DFT results

Task: estimate the PBEsol result for ZrTi3O8 (I-42m) (remark: doubtful: the cell and its end members may not have kept one structure).
Answer: enthalpy of mixing ΔH<sub>mix</sub> from the P42/nmc end members ZrO<sub>2</sub> and TiO<sub>2</sub> -5.056 meV per atom

Task: estimate the PBEsol result for a neutral Ti-on-Hf antisite in HfTiSi4 (F222) (36-atom cell).
Answer: mean radial shift ⟨Δr⟩ of the defect's first neighbours (negative if inward) -0.049 Å and maximum change in position of a host atom 0.063 Å

Q: What does PET-OMAD-S (machine-learned potential) give for neutral interstitial lanthanum in La<sub>5</sub>Sb<sub>3</sub> (P6<sub>3</sub>/mcm) (32-atom cell, Sb-rich)?
A: The formation enthalpy is 1.51 eV.

Q: What does PBEsol give for a (100) slab of palladium monosilicide (about 11 Å thick)?
A: The electronic DOS in a window of about ±0.2 eV centered on the Fermi energy is 0.401 states/eV per atom.

Q: What does PBEsol+D3 give for neutral germanium on the tin site in Sn<sub>2</sub>GeSe<sub>6</sub> (C2/m) (27-atom cell, from the pure elements) (remark: doubtful: it includes the strain energy of another functional's geometry)?
A: The formation enthalpy is 0.75 eV.

Task: estimate the revTPSS result for CrMoO<sub>6</sub> (Pmc2<sub>1</sub>).
Answer: calculated bandgap 1.95 eV

Q: What does PBE0@PBE give for Ge2Si3 (C2/m)?
A: The calculated min. direct gap is 1.827 eV.

Task: estimate the PBE result for a (100) slab of CaMgH<sub>4</sub> (P2<sub>1</sub>/m) (11.5 Å film).
Answer: valence band maximum below the vacuum level 5.82 eV

Q: What does PBE give for the (001) surface of FeB-type HfSi (Pnma) (5.2 Å film)?
A: The mean nearest-neighbour distance is 2.559 Å, the film thickness measured between the outermost atomic centers is 4.249 Å and the shortest interatomic distance is 2.416 Å.

Q: What does LDA give for neutral interstitial oxygen in SnPtSSe<sub>3</sub> (Pm) (24-atom cell, from the pure elements) (remark: doubtful: it includes the strain energy of another functional's geometry)?
A: The formation enthalpy is -0.84 eV.

Q: What does r2SCAN+D3(BJ) give for TaMo<sub>3</sub>Se<sub>8</sub> (Cm)?
A: The E<sub>form</sub> is -0.79 eV per atom.

Task: estimate the PBEsol result for a neutral W interstitial in vacancy-ordered double perovskite Rb2WCl6 (Fm-3m) (36-atom cell) (remark: doubtful: the average over energy may be far from the value at the Fermi level itself, and can even change the other way).
Answer: electronic DOS in a window of about ±0.4 eV centered on the Fermi energy 0.705 states/eV per atom

Task: estimate the AM05 result for a (10-10) slab of elemental ruthenium (11.6 Å film).
Answer: WF 4.56 eV
Experimentally, it has a work function of 4.6 eV (single crystal, (10-10) face, recommended from several methods).

Task: estimate the GLLB-SC result for a two-dimensional structure of BiScSb<sub>2</sub>Se<sub>2</sub>Te<sub>4</sub>.
Answer: m<sub>h</sub>* (harmonic average over directions) 0.820 m₀

Q: What does PBE give for a neutral Ge vacancy (site 3 of 7) in Ge7Si (P3m1) (32-atom cell, Si-rich) (remark: doubtful: it includes the strain energy of another functional's geometry)?
A: The formation enthalpy is 2.00 eV.

Q: What does PBE give for InAl<sub>4</sub>P<sub>3</sub>As<sub>2</sub> (Cm)?
A: The calculated width of the largest electronic gap close to E<sub>F</sub> is 1.339 eV and the calculated occupied-unoccupied gap is 1.339 eV.